First-principles data

Task: estimate the RPBE result for Nb on Ni's site in NiSi (Pnma) (remark: not checked against measurements).
Answer: formation energy relative to that of Nb's most stable site (extreme Ni-rich limit, where a native defect costs no energy) 1.03 eV, formation energy relative to that of Nb's most stable site (extreme Si-rich limit, where a native defect costs no energy) 0.00 eV and formation energy relative to that of Nb's most stable site (chemical potentials midway between their two extremes) 0.00 eV

Q: What does DFT (r2SCAN) give for an O atom (bonded to 1 In and 2 Ga; 2.99 Å from the defect) at interstitial H (charge +1; as a hydroxyl; nearest metals Ga at 2.4 Å, Zn at 2.6 Å, Ga at 3.2 Å, In at 3.2 Å and Ga at 3.4 Å) in low-density a-InGaZnO4 model with ρ = 4.75 g·cm⁻³ (remark: not checked against measurements; a learned potential made the glass; includes a lasting rearrangement of the glass; without the cell's charged background, about 0.2 eV higher per unit of positive charge; with the core hole its sign may differ)?
A: The initial-state O 1s binding-energy shift (relative to its element's mean in the defect-free film) is -0.09 eV and the initial-state O 1s binding-energy shift (relative to the same atom without the defect) is 0.17 eV.

Q: What does optB88-vdW//rev-vdW-DF2 give for the reaction acac* → CH3CCHC(CH3)O* + O* on Si-terminated CoSi2(111) (acac: acetylacetonate) (remark: not checked against measurements)?
A: The reaction energy (each species adsorbed separately) is -0.12 eV.

Q: What does r²SCAN+rVV10 give for NEt3 adsorbed on bare Mo(110) (adsorbed as the whole molecule, 0.89 per square nanometre)?
A: The deformation energy of the surface is 0.10 eV, the deformation energy of the adsorbate is 0.26 eV, the interaction energy of the deformed adsorbate and surface is -1.72 eV and the nonlocal dispersion term of the adsorption energy is -0.70 eV.

Task: estimate the optB88-vdW//rev-vdW-DF2 result for the elementary step CHCHCCHCH* → CHCHC* + C2H2* on Si-terminated PtSi(011) (b < a < c setting) (remark: the same calculation in rev-vdW-DF2 missed its lab check).
Answer: activation barrier from the adsorbed reactant 2.71 eV

Task: estimate the HSE06 on r²SCAN geometries result for an O atom (bonded to 3 In and 1 Zn; 2.56 Å from the defect) at an O vacancy holding two H (charge 0; as two H on metals; the missing O was bonded to 1 In, 1 Ga and 1 Zn; nearest metals Zn at 1.9 Å, Ga at 1.9 Å, In at 2.3 Å, Zn at 3.4 Å and Zn at 3.5 Å) in a-In–Ga–Zn–O with cation ratio In:Ga:Zn = 5:1:6 (remark: such values missed their lab check; a learned potential made the glass).
Answer: quadrupole coupling C_Q of ¹⁷O -2.81 MHz

Q: What does ωB97M-V//r²SCAN+rVV10 give for a neutral Sn atom on Si's site in Si(001) surface with a 2×1 surface unit cell and Cl termination (A = 2.36 nm² per surface cell) (remark: r2SCAN+rVV10 missed its lab check)?
A: The segregation energy from the ninth atomic layer to the top atomic layer (negative if favourable) is -0.01 eV, the segregation energy from the ninth atomic layer to the second atomic layer (negative if favourable) is -0.10 eV, the segregation energy from the ninth atomic layer to the third atomic layer (between the dimer rows) (negative if favourable) is -0.23 eV, the segregation energy from the ninth atomic layer to the third atomic layer (under a dimer row) (negative if favourable) is 0.06 eV, the segregation energy from the ninth atomic layer to the fourth atomic layer (between the dimer rows) (negative if favourable) is -0.19 eV and the segregation energy from the ninth atomic layer to the fourth atomic layer (under a dimer row) (negative if favourable) is 0.14 eV.

Q: What does r²SCAN with a full core hole give for an O atom (neighbours Zn at 1.98 Å (which has 4 O), Zn at 1.99 Å (4 O), Zn at 2.06 Å (3 O), In at 2.10 Å (5 O); 2.74 Å from the defect) at an O vacancy (charge 0; the missing O was bonded to 2 In and 2 Zn; nearest metals Zn at 1.6 Å, Zn at 1.8 Å, In at 1.9 Å, In at 2.8 Å and Zn at 2.9 Å) in non-crystalline In-Zn oxide of metal composition In:Zn = 1:3 (broadened by 1 eV, energy scale aligned to the experimental peak of ZnO) (remark: such values missed their lab check; a learned potential made the glass)?
A: The onset of the O K-edge absorption (where the cross-section reaches 0.25 Mb) is 531.65 eV, the centroid of the O K-edge absorption (over 528 to 548 eV) is 538.55 eV, the peak energy of the O K-edge absorption (1st of 3 peaks) is 535.6 eV, the peak energy of the O K-edge absorption (2nd of 3 peaks) is 539.0 eV and the peak energy of the O K-edge absorption (3rd of 3 peaks) is 545.0 eV.

Task: estimate the r²SCAN+rVV10 result for the band of the antisymmetric Mo-Cl stretch of Cl bonded to Mo (one mode per cell) at the reacting site after the step O-MoCl4* + H2O → O-MoCl3(OH)* + HCl (earlier: MoCl5 binds at O-H and loses Cl as HCl) on α-cristobalite SiO2(101) with 4.9 single silanols per nm² (1.6 nm² cell) (remark: the product may have lower forms; less sure, as it couples to atoms that were held).
Answer: share of the named motion in the band 73 %

Task: estimate the PBE0-D3(BJ) result for the gas-phase reaction ScCl3(NMe3) → ScCl3 + NMe3 (remark: not checked against measurements).
Answer: bond dissociation enthalpy at 298 K 173.9 kJ/mol and reaction entropy at 298 K and 1 bar 165 J/(mol K)

Q: What does r²SCAN + Boltzmann transport give for B20 CoSi(111)-Co surface, clean and flat (cleaved so that the top layer lies 0.71 Å above the next layer, (Si), 1×1 cell) (remark: this method missed its lab check on pure metals; leaves out conduction by topological surface states; a lower electronic state was found but not used)?
A: The diffuseness 1 - p of electron scattering (share of drift momentum lost, 0 if specular) is 0.441, the added resistivity times thickness per surface of a thick film is 99.31 μΩ cm nm, the diffuseness 1 - p of electron scattering (share of drift momentum lost, 0 if specular) (before relaxation) is 0.460 and the added resistivity times thickness per surface of a thick film (if it were fully diffuse) is 225.39 μΩ cm nm.

Q: What does rev-vdW-DF2 give for CHC(O)O adsorbed on Ru(10-11)?
A: The net Bader charge on the adsorbate is -0.95 e, the work function change on adsorption (one adsorbate per 0.93 nm²) is 0.72 eV and the highest harmonic wavenumber of the adsorbate is 2975 cm-1.